Q: What does r2SCAN ΔSCF on r2SCAN+rVV10 geometries give for a C atom (in CHF2; bonded to H and 2 F, and to O of the surface) of reacted CF2 (turned into CH2F2O (with H2O from the slab, with no bond to the surface)) on amorphous Al2O3 with 7.2 OH per nm² (coverage 0.90 per nm²) (remark: not checked against measurements; one small patch, and a learned potential made the glass; the surface is metastable, as it has a lower form; other products may be lower)?
A: The core-level C 1s binding-energy shift (relative to C bonded to 2 F in gaseous CF2) is -0.73 eV, the initial-state part of the C 1s shift (relative to C bonded to 2 F in gaseous CF2) is 1.08 eV and the final-state (screening) part of the C 1s shift (relative to C bonded to 2 F in gaseous CF2) is -1.81 eV.

Task: estimate the HSE06 on r2SCAN geometries result for slip by 1/2[1-10] on the (111) plane in silicon carbide [F-43m, No. 216] (shuffle set, 3% compressive strain normal to the slip plane, including work against the constant normal stress) (remark: not checked against measurements).
Answer: unstable stacking fault energy (relaxed only along the normal) 4357 mJ/m²

Task: estimate the harmonic transition-state theory on RPBE//rev-vdW-DF2 result for the dissociation step Al(N(CH3)2)2Br(ad) → Al(N(CH3)2)2(ad) + Br(ad) on the Al/Sc-terminated Al3Sc(111) slab.
Answer: log10 of the forward rate constant in s⁻¹ (200 °C) 12.4, log10 of the forward rate constant in s⁻¹ (300 °C) 12.7, log10 of the forward rate constant in s⁻¹ (400 °C) 12.9, log10 of the backward rate constant in s⁻¹ (300 °C, per site at unit coverages) 7.7 and log10 of the reaction probability per collision from the gas (300 °C) -2.6

Q: What does DFT-HSE06 give for the Sb_Si-F_i associate in diamond cubic silicon (ground-state configuration in each charge state) (remark: the pair may not be bound)?
A: The transition level above valence band (+2/0) is 0.20 eV, the pressure coefficient of the transition level's height above the valence band (+2/0) is -21 meV/GPa and the pressure coefficient of the transition level's depth below the conduction band (+2/0) is 3 meV/GPa.

Q: What does r2SCAN+rVV10 give for Sr(Hf) substitutional point defect at the 180° domain wall with (010) wall plane in FE orthorhombic Pca2_1 Hf0.5Zr0.5O2 (tetragonal distortion pattern retained, polar layers in registry, cations ordered in alternating (001) planes, q = -2, defect at fractional coordinates (0, 0, 0) of the nonpolar parent, 53 Å² of wall per defect, wall migration without O atoms leaving their cation tetrahedra) (remark: not checked against measurements; the wall slides freely from some places; uncorrected for its images' field, which can attract the wall)?
A: The highest overall climb for the wall to pass the defect (easier direction) is 0.349 eV and the highest overall climb for the wall to pass the defect (harder direction) is 0.399 eV.

Task: estimate the DFT (LDA) result for a parallel bilayer of GaS on H-MoTe2 in AbA AbbA stacking (registry given bottom first, anions in caps, strained to a shared lattice constant a) (remark: not checked against measurements).
Answer: energy relative to AbA BccB stacking 70.47 meV per unit cell, interlayer spacing between the facing atomic planes 3.941 Å and electrostatic potential step (vacuum above minus below) -1.1 mV

Q: What does r2SCAN+rVV10 give for titanium-doped tetragonal-phase Hf0.5Zr0.5O2 (P42/nmc), doping level 9.38% of cation sites (0 GPa, Zr15Hf14Ti3O64 quasirandom supercell, single configuration) (remark: not checked against measurements; the tetragonal cell is distorted, and is tetragonal only on average)?
A: The mean optical permittivity is 5.01.

Q: What does ωB97X-D3(BJ) give for gaseous Mo(EtCp)(CO)2(NO)⁺ (doublet, cation of: dicarbonyl(ethylcyclopentadienyl)(nitrosyl)molybdenum)?
A: The Hirshfeld spin population on each carbonyl ligand is 0.14 and the Hirshfeld spin population on the nitrosyl ligand is -0.21.

Task: estimate the DFT-r2SCAN result for vacant O site near the boundary between non-crystalline HfO2 and non-crystalline In3GaZn2O8 (5.5 Å from interface 2 in a-In3GaZn2O8, coordinated by 1 Ga, 1 In and 1 Zn) (remark: one site in one model; a nearby site is lower; a lower state of another sort isn't counted; not converged with the cell's size; a lower structure may be missing; the same calculation in HSE06 missed its lab check).
Answer: effective correlation energy U (charge +1) -0.44 eV

Q: What does RPBE//rev-vdW-DF2 give for the reaction CFO* → CF* + O* on Ir(211)?
A: The activation barrier from the adsorbed reactant is 1.97 eV.

Q: What does DFT-r2SCAN give for interstitial V in VSi2 [P6222] (remark: not checked against measurements)?
A: The migration volume (along c) is 0.7 Å³, the Vineyard attempt frequency (along c) is 29 THz and the magnitude of the saddle's imaginary frequency (along c) is 3.0 THz.

Q: What does transition-state theory on HSE06-D3(BJ)//r2SCAN+rVV10 give for bis(ethylcyclopentadienyl)ruthenium adsorbed on a full inhibitor layer of aniline (bound by aniline + OH* → C6H6N* + H2O; 4.2 per nm²) on a-HfO2 slab with 6.7 surface OH per nm² (1.19 nm² periodic slab model) (remark: not checked against measurements; one patch of a glass that a learned potential made; with estimated vibrations)?
A: The Arrhenius activation energy of molecular desorption (250 °C) is 0.72 eV, the log10 of the rate constant of molecular desorption in s⁻¹ (150 °C) is 9.6, the log10 of the rate constant of molecular desorption in s⁻¹ (250 °C) is 11.3 and the log10 of the rate constant of molecular desorption in s⁻¹ (350 °C) is 12.4.

Task: estimate the DFT-HSE06 result for a Si dangling bond (backed by two C and one N) with added H near the interface of nitrided SiO2 on 4H-SiC(11-20) (site 0.7 Å into 4H-SiC from slab interface 2) (remark: one site in one model).
Answer: net spin moment (charge state 0) 0.00 μB

Task: estimate the RPBE//r2SCAN+rVV10 result for the reaction 1/2 H2(g) → H(surface) on initially bare NiAl(110), after adsorbing 26.0 H per nm² (0.92 nm² cell) (remark: r2SCAN+rVV10 missed its lab check; a rebuilt layer, which a real surface needn't reach).
Answer: mean reaction energy (from zero up to this coverage) 0.17 eV and mean reaction energy (from 17.3 per nm² up to this coverage) 0.51 eV

Task: estimate the transition-state theory with Eckart tunneling on ωB97M-V//ωB97X-D3(BJ) result for the gas-phase reaction Hf(CH3O)3Cp + Si(NH2)4 → Hf(CH3O)3(NH2) + Si(NH2)3(cyclo[CHCHCHCHCH]) (second reactant: a molecular model of an amino group; surface modeled: silicon nitride) (remark: not checked against measurements; another of the model's groups binds in the highest saddle, which may lie too low).
Answer: log10 of the reaction probability per collision (100 °C, high-pressure limit) -19.9, log10 of the reaction probability per collision (200 °C, high-pressure limit) -17.3, log10 of the reaction probability per collision (300 °C, high-pressure limit) -15.7 and log10 of the reaction probability per collision (400 °C, high-pressure limit) -14.4

Q: What does optB88-vdW on rev-vdW-DF2 geometries give for an ordered monolayer of the thiol C4H10S (R-SH → RS* + ½ H2, R = butyl) on (111) face of bare nickel (3.85 molecules/nm², 1 per cell) (remark: not checked against measurements; uncertain by about 0.2 μB)?
A: The change in the ferromagnetic slab's spin moment on coating is -0.4 μB per molecule.

Task: estimate the DFT-r2SCAN result for an H atom (neighbours Ga at 1.57 Å (which has 3 O); nearest O at 2.78 and 2.79 Å) at an O vacancy holding one H (charge 0; as H on metal; the missing O was bonded to 1 Ga and 3 Zn; nearest metals Ga at 1.9 Å, Zn at 2.4 Å, Zn at 2.6 Å, Ga at 2.8 Å and Zn at 2.9 Å) in Ga-Zn-O in the amorphous phase (Ga:Zn at. ratio 1:1) (remark: not checked against measurements; a learned potential made the glass; this form is never the stable one in HSE06).
Answer: isotropic ¹H hyperfine coupling 11.1 MHz, principal ¹H hyperfine value (smallest in size) 8.5 MHz, principal ¹H hyperfine value (middle in size) 8.7 MHz and principal ¹H hyperfine value (largest in size) 16.1 MHz

Task: estimate the PBEsol (partly with r2SCAN force constants) + T-matrix and Boltzmann transport result for N on C's site in C [Fd-3m] (charge -1, no free-carrier scattering, 1e20 defects/cm³) (remark: the same calculation in r2SCAN missed its lab check on dopants that give free carriers; from a small supercell, whose images affect the defect strongly).
Answer: mean phonon-defect scattering rate (4 THz) 0.22 ns⁻¹, mean phonon-defect scattering rate (6 THz) 1.3 ns⁻¹, mean phonon-defect scattering rate (8 THz) 5.1 ns⁻¹, mean phonon-defect scattering rate (12 THz) 54 ns⁻¹, mean phonon-defect scattering rate (16 THz) 110 ns⁻¹ and mean phonon-defect scattering rate (24 THz) 68 ns⁻¹

Task: estimate the r2SCAN+rVV10//rev-vdW-DF2 result for MoO2Br2(ads) → MoOBr2(ads) + O(ads) on Mo(110) at an O precoverage of 10.7 nm⁻² (periodic surface cell of 1.12 square nanometres) (remark: the same calculation in rev-vdW-DF2 missed its lab check on clean surfaces' barriers; the layer has a lower arrangement that the search missed; the saddle has no imaginary mode on a rigid slab; the layer rearranges into a higher form than its reference, and a lower one may exist; an earlier saddle may be higher).
Answer: energy of the transition state relative to the gas-phase reactant -2.75 eV and energy of the transition state less that on the clean surface, both relative to the gas 2.96 eV

Task: estimate the HSE06+rVV10 on r2SCAN+rVV10 geometries result for lone Ga adatom on a suspended h-BN sheet, one layer thick, with a tetravacancy of one N and its three neighbours, its 6 edge atoms replaced by O (remark: the same calculation in r2SCAN+rVV10 missed its lab check).
Answer: binding energy (at its deepest site, against the free atom, positive if bound) 0.39 eV, energy relative to the free atom (at the transition state for passing through) -0.01 eV, energy relative to an adatom on the pristine sheet (at its deepest site) -0.08 eV and energy relative to an adatom on the pristine sheet (at the transition state for passing through) 0.30 eV

Task: estimate the DFT-r2SCAN result for V_O in rutile tin dioxide [P4_2/mnm, No. 136] (defect charge of 0) (remark: the vacancy's electrons may be shared out unevenly).
Answer: Bader charge of Sn (mean over 2 atoms 2.0 Å from the defect's centre, the lower in value of 2 sorts there) 2.12 e, Bader charge of Sn (one atom 2.0 Å from the defect's centre, the higher in value of 2 sorts there) 2.22 e, Bader charge of O (one atom 2.6 Å from the defect's centre) -1.26 e, Bader charge of O (mean over 8 atoms 2.9 Å from the defect's centre) -1.28 e, Bader charge of O (mean over 2 atoms 3.2 Å from the defect's centre) -1.28 e and Bader charge of O (mean over 2 atoms 3.5 Å from the defect's centre) -1.29 e

Q: What does LAK with a full core hole on r2SCAN geometries give for an O atom (of a hydroxyl; neighbours Zn at 2.09 Å (which has 4 O), Zn at 2.11 Å (4 O), In at 2.26 Å (6 O); H at 0.975 Å; 0.98 Å from the defect) at interstitial H (charge +1; as a hydroxyl; nearest metals Zn at 2.4 Å, In at 2.5 Å, Zn at 2.6 Å, Ga at 3.3 Å and Ga at 3.7 Å) in low-density a-InGaZnO4 (ρ = 4.75 g/cm³) (remark: such values missed their lab check; a learned potential made the glass)?
A: The shift of the onset of the O K-edge absorption (relative to the same atom without the defect) is 2.24 eV and the shift of the centroid of the O K-edge absorption (relative to the same atom without the defect) is 0.66 eV.

Q: What does r2SCAN-D4//ωB97X-D3(BJ) give for Cl atom elimination from LuCl2 upon gas-phase electron capture to leave the LuCl⁻ anion (remark: not checked against measurements)?
A: The thermochemical threshold energy at 0 K is 4.30 eV.

Task: estimate the r2SCAN+rVV10 result for CoCp2 adsorbed on dried amorphous SiO2, with strained, exposed Si and 1.4 free OH per nm² (non-dissociative adsorption, θ = 0.69 nm⁻²) (remark: this method missed its lab check; one small patch, and a learned potential made the glass; the surface is metastable, as it has a lower form).
Answer: adsorption energy (negative if bound) -0.98 eV

Task: estimate the dielectric-dependent r2SCAN hybrid on r2SCAN geometries result for the perfect dislocation of 60° character in gallium antimonide [F-43m, No. 216] (Burgers vector 1/2⟨110⟩, line along ⟨110⟩, glide plane (111), core structure: Ga core: glide set, with a 5/7 ring and a single period; Sb core: glide set, with a 5/7 ring and its core atoms paired along the line, dipole array with cores 21 Å apart) (remark: the same calculation in r2SCAN missed its lab check).
Answer: core energy above that of the lowest structure in r2SCAN (mean of the Ga and Sb cores) 0.023 eV/Å

Task: estimate the DFT-r2SCAN result for H at the Σ3 (111)[1-10] symmetric tilt grain boundary in fcc Rh (most stable interstitial site, one solute atom per 0.75 nm²) (remark: this method missed its lab check).
Answer: segregation energy from an interstitial site in bulk Rh (negative if bound) 0.00 eV

Task: estimate the PBE0-D3(BJ)//ωB97X-D3(BJ) result for the gas-phase dissociative ionization e⁻ + HfCl3(OPh) → HfCl2(OPh)⁺ + Cl + 2 e⁻ (remark: not checked against measurements).
Answer: thermochemical threshold energy at 0 K 12.33 eV

Q: What does r2SCAN+rVV10 give for Gd-substituted AlN in the layered hexagonal phase, kept flat, with Gd at 33.3% cation-site occupancy (lattice-matched in plane to wurtzite (0001), biaxially strained by -1%, one SQS supercell (Al32Gd16N48))?
A: The volume per cation site is 24.94 Å³, the c/a ratio is 1.579 and the mean in-plane stress (positive if tensile) is -18.2 GPa.

Q: What does r2SCAN+rVV10 give for a shorted capacitor of polar (Pca21) ZrO2 (111) between Ru(0001) electrodes (6 cation planes thick, hcp Ru strained to fit the film, abrupt single-domain model, polarization counted from cubic fluorite, polarized from bottom to top, with one O vacancy in the outermost layer at the bottom interface, one per 46 Å², neutral cell) (remark: not checked against measurements)?
A: The vacancy formation energy (relative to O2 at 0 K, uncorrected) is 3.78 eV, the number of electrons that the defect gives the bottom electrode's own atoms (Bader) is 0.86 and the number of electrons that the defect gives the top electrode's own atoms (Bader) is 0.02.

Task: estimate the DFT (LDA) result for tetragonal (P42/nmc) Hf0.5Zr0.5O2 with Sr on 3.12% of the cation sites and compensating vacancies on 1.56% of the O sites (clamped to the polar phase's (001) plane at -1% biaxial strain, in its own lowest orientation, one quasi-random Zr16Hf15SrO63 cell) (remark: not checked against measurements).
Answer: computed band gap (counting any defect levels) 3.99 eV

Q: What does r2SCAN+rVV10 give for BCl3 adsorbed on amorphous Si2N2O with 1.7 NH2, 3.4 OH and 3.4 NH per nm² (1.18 nm² cell) (remark: includes a surface proton's move; one patch of a glass that a learned potential made; the slab has a lower form)?
A: The change in the cell's dipole moment on adsorption (positive if its positive end points outward) is -0.54 e Å, the zero-point correction to the adsorption energy is 0.09 eV and the harmonic entropy of adsorption (250 °C, 1 bar) is -187 J/(mol K).

Q: What does DD-r2SCAN give for Al on Si's site in beta-Si3N4 [P63/m] (in its lowest form at each charge) (remark: not checked against measurements)?
A: The relaxation volume (charge -1, Fermi level at the valence band top) is 4.6 Å³, the relaxation volume (charge -1, Fermi level at the conduction band bottom) is 2.4 Å³, the slope of the formation energy with tensile biaxial strain in the (001) plane (charge -1, Fermi level at the valence band top) is -101 meV/%, the slope of the formation energy with tensile strain under uniaxial stress along [100] (charge -1, Fermi level at the valence band top, minimum over orientations) is -43 meV/% and the slope of the formation energy with tensile strain under uniaxial stress along [100] (charge -1, Fermi level at the valence band top, maximum over orientations) is -12 meV/%.